Simulation summary

compound  case  functional  remark  result
amorphous InGaZnO₄ with a low mass density of 5.24 g cm⁻³  Zn atom (bonded to 4 O; 3.89 Å from the defect) at interstitial H (charge -1; as a hydroxyl; nearest metals Ga at 2.4 Å, Zn at 2.5 Å, Zn at 2.5 Å, In at 2.6 Å and In at 3.1 Å)  DFT-r2SCAN  such values missed their lab check; a learned potential made the glass; metals trap two of the electrons, and in HSE06 such forms are almost never as stable as charge +1; includes a lasting rearrangement of the glass  quadrupole coupling C_Q of ⁶⁷Zn 29.4 MHz; field-gradient asymmetry η 0.69
a-InGaZnO (In:Ga:Zn = 2:2:1)  Zn atom (bonded to 3 O; 2.95 Å from the defect) at interstitial H (charge -1; as a hydroxyl; nearest metals Ga at 2.4 Å, Zn at 2.4 Å, Ga at 2.6 Å, In at 2.8 Å and Zn at 2.9 Å)  HSE06 on r²SCAN geometries  such values missed their lab check; a learned potential made the glass; it may ionize in a larger cell; metals trap two of the electrons, and in HSE06 such forms are almost never as stable as charge +1  quadrupole coupling C_Q of ⁶⁷Zn 47.5 MHz
a-InGaZnO (In:Ga:Zn = 1:3:2)  Zn atom (bonded to 4 O; 2.85 Å from the defect) at interstitial H (charge -1; as H on metal; nearest metals Zn at 1.6 Å, Ga at 1.8 Å, Zn at 2.8 Å, Zn at 2.9 Å and Ga at 2.9 Å)  LAK on r²SCAN geometries  such values missed their lab check; a learned potential made the glass; usually not the lowest form at this charge  quadrupole coupling C_Q of ⁶⁷Zn 26.3 MHz
amorphous oxide of Ga and Zn in the atomic ratio 1:5  Zn atom (bonded to 4 O; 3.53 Å from the defect) at an O vacancy holding one H (charge -1; as H on metal; the missing O was bonded to 4 Zn; nearest metals Zn at 1.7 Å, Zn at 2.1 Å, Zn at 2.2 Å, Zn at 2.7 Å and Ga at 3.1 Å)  LAK on r²SCAN geometries  such values missed their lab check; a learned potential made the glass; it may ionize in a larger cell; metals trap two of the electrons, and in HSE06 such forms are almost never as stable as charge +1  quadrupole coupling C_Q of ⁶⁷Zn -21.3 MHz
a-InGaZnO (In:Ga:Zn = 1:3:6)  Zn atom (bonded to 5 O; 3.69 Å from the defect) at an O vacancy holding two H (charge 0; as two H on metals; the missing O was bonded to 1 Ga and 3 Zn; nearest metals Ga at 1.9 Å, Zn at 2.0 Å, Zn at 2.0 Å, Zn at 2.3 Å and Ga at 3.4 Å)  DFT-r2SCAN  such values missed their lab check; a learned potential made the glass  quadrupole coupling C_Q of ⁶⁷Zn 14.9 MHz; field-gradient asymmetry η 0.35
a-InGaZnO (In:Ga:Zn = 5:1:6)  Zn atom (bonded to 5 O; 2.81 Å from the defect) at an O vacancy holding one H (charge -1; as H on metal; the missing O was bonded to 1 In and 3 Zn; nearest metals Zn at 1.6 Å, Zn at 1.8 Å, In at 2.0 Å, Zn at 2.2 Å and Zn at 3.1 Å)  LAK on r²SCAN geometries  such values missed their lab check; a learned potential made the glass; it may ionize in a larger cell; metals trap two of the electrons, and in HSE06 such forms are almost never as stable as charge +1  quadrupole coupling C_Q of ⁶⁷Zn 29.0 MHz
amorphous In-Ga-Zn oxide (In:Ga:Zn = 3:1:2)  Zn atom (bonded to 4 O; 3.82 Å from the defect) at an O vacancy holding one H (charge +1; as H on metal; the missing O was bonded to 2 In and 2 Zn; nearest metals Zn at 1.8 Å, In at 2.1 Å, In at 2.5 Å, Zn at 2.6 Å and In at 3.1 Å)  DFT-r2SCAN  such values missed their lab check; a learned potential made the glass  quadrupole coupling C_Q of ⁶⁷Zn 19.6 MHz; field-gradient asymmetry η 0.68
a-InGaZnO (In:Ga:Zn = 2:1:1)  Zn atom (bonded to 4 O; 3.34 Å from the defect) at an O vacancy (charge 0; the missing O was bonded to 1 Ga and 2 Zn; nearest metals Ga at 1.6 Å, Zn at 1.6 Å, Zn at 2.8 Å, Zn at 3.0 Å and Zn at 3.3 Å)  DFT-r2SCAN  such values missed their lab check; a learned potential made the glass  quadrupole coupling C_Q of ⁶⁷Zn 9.3 MHz; field-gradient asymmetry η 0.83
a-InGaZnO (In:Ga:Zn = 1:1:2)  Zn atom (bonded to 4 O; 3.73 Å from the defect) at an O vacancy holding two H (charge +2; as one H on metal and a hydroxyl; the missing O was bonded to 3 In and 1 Zn; nearest metals Zn at 1.9 Å, In at 2.0 Å, In at 2.3 Å, In at 2.9 Å and Zn at 3.7 Å)  HSE06 on r²SCAN geometries  such values missed their lab check; a learned potential made the glass  quadrupole coupling C_Q of ⁶⁷Zn -38.4 MHz
amorphous Ga-Zn oxide (Ga:Zn = 2:1)  Zn atom (bonded to 5 O at 1.92 to 2.49 Å), defect-free, quenched sample 2  HSE06 on r²SCAN geometries  such values missed their lab check; a learned potential made the glass  quadrupole coupling C_Q of ⁶⁷Zn 21.2 MHz
amorphous oxide of In and Zn in the atomic ratio 1:5  Zn atom (bonded to 4 O; 3.34 Å from the defect) at an O vacancy holding one H (charge +1; as H on metal; the missing O was bonded to 1 In and 3 Zn; nearest metals Zn at 1.9 Å, Zn at 2.0 Å, In at 2.4 Å, Zn at 2.8 Å and Zn at 3.1 Å)  DFT-r2SCAN  such values missed their lab check; a learned potential made the glass  quadrupole coupling C_Q of ⁶⁷Zn 25.2 MHz; field-gradient asymmetry η 0.79
amorphous oxide of In and Zn in the atomic ratio 2:1  Zn atom (bonded to 4 O; to 5 O without the defect; 2.29 Å from the defect) at an O vacancy holding two H (charge 0; as two H on metals; the missing O was bonded to 2 In and 2 Zn; nearest metals In at 2.1 Å, Zn at 2.2 Å, Zn at 2.3 Å, In at 2.3 Å and Zn at 3.3 Å)  DFT-r2SCAN  such values missed their lab check; a learned potential made the glass  quadrupole coupling C_Q of ⁶⁷Zn 25.1 MHz; field-gradient asymmetry η 0.42
amorphous In-Ga-Zn oxide (In:Ga:Zn = 1:1:4)  Zn atom (bonded to 4 O and 1 H; to 4 O without the defect; 1.98 Å from the defect) at interstitial H (charge -1; as H on metal; nearest metals Zn at 1.6 Å, Zn at 2.0 Å, Zn at 2.5 Å, Zn at 2.7 Å and Zn at 3.1 Å)  HSE06 on r²SCAN geometries  such values missed their lab check; a learned potential made the glass; usually not the lowest form at this charge  quadrupole coupling C_Q of ⁶⁷Zn -14.3 MHz
a-InGaZnO (In:Ga:Zn = 4:1:1)  Zn atom (neighbours O at 1.90, 1.96, 2.02 and 2.08 Å; nearest metal Ga at 2.93 Å; 3.48 Å from the defect) at interstitial H (charge +1; as a hydroxyl; nearest metals Zn at 2.3 Å, In at 2.6 Å, Ga at 2.7 Å, In at 2.7 Å and In at 2.9 Å)  DFT-r2SCAN  such values missed their lab check; a learned potential made the glass; includes a lasting rearrangement of the glass  quadrupole coupling C_Q of ⁶⁷Zn -23.9 MHz; field-gradient asymmetry η 0.18
a-InGaZnO (In:Ga:Zn = 5:1:3)  Zn atom (neighbours O at 1.89, 1.94, 1.99 and 2.02 Å; nearest metal Ga at 3.05 Å; 3.98 Å from the defect) at an O vacancy (charge +2; the missing O was bonded to 3 In and 1 Zn; nearest metals Zn at 2.1 Å, In at 2.5 Å, In at 2.8 Å, In at 2.9 Å and Zn at 3.2 Å)  HSE06 on r²SCAN geometries  such values missed their lab check; a learned potential made the glass; includes a lasting rearrangement of the glass; the sign means little, as η is near 1  quadrupole coupling C_Q of ⁶⁷Zn -19.2 MHz; field-gradient asymmetry η 0.90
a-InGaZnO (In:Ga:Zn = 2:1:3)  Zn atom (bonded to 4 O; 3.54 Å from the defect) at an O vacancy (charge +2; the missing O was bonded to 1 In, 1 Ga and 2 Zn; nearest metals Zn at 2.1 Å, Zn at 2.1 Å, In at 2.4 Å, Ga at 2.6 Å and In at 3.0 Å)  HSE06 on r²SCAN geometries  such values missed their lab check; a learned potential made the glass  quadrupole coupling C_Q of ⁶⁷Zn -6.4 MHz
a-InGaZnO (In:Ga:Zn = 2:1:2)  Zn atom (bonded to 4 O; 3.69 Å from the defect) at an O vacancy (charge 0; the missing O was bonded to 1 In, 1 Ga and 1 Zn; nearest metals Ga at 1.5 Å, Zn at 1.6 Å, In at 2.2 Å, Zn at 3.3 Å and Zn at 3.4 Å)  HSE06 on r²SCAN geometries  such values missed their lab check; a learned potential made the glass  quadrupole coupling C_Q of ⁶⁷Zn 17.1 MHz
a-InGaZnO (In:Ga:Zn = 10:1:1)  Zn atom (bonded to 4 O and 1 H; to 5 O without the defect; 1.87 Å from the defect) at an O vacancy holding one H (charge -1; as H on metal; the missing O was bonded to 3 In and 1 Zn; nearest metals In at 1.7 Å, In at 2.0 Å, In at 2.3 Å, In at 3.5 Å and In at 3.9 Å)  DFT-r2SCAN  such values missed their lab check; a learned potential made the glass; it may ionize in a larger cell; metals trap two of the electrons, and in HSE06 such forms are almost never as stable as charge +1  quadrupole coupling C_Q of ⁶⁷Zn 12.3 MHz; field-gradient asymmetry η 0.69
a-InGaZnO (In:Ga:Zn = 4:2:3)  Zn atom (bonded to 5 O; 2.38 Å from the defect) at interstitial H (charge +1; as a hydroxyl; nearest metals Zn at 2.4 Å, In at 2.5 Å, Zn at 2.5 Å, In at 2.6 Å and In at 2.6 Å)  LAK on r²SCAN geometries  such values missed their lab check; a learned potential made the glass  quadrupole coupling C_Q of ⁶⁷Zn -19.8 MHz
a-InGaZnO (In:Ga:Zn = 3:1:1)  Zn atom (bonded to 4 O at 1.96 to 2.04 Å), defect-free, quenched sample 4  r²SCAN with semicore states  such values missed their lab check; a learned potential made the glass  quadrupole coupling C_Q of ⁶⁷Zn 21.7 MHz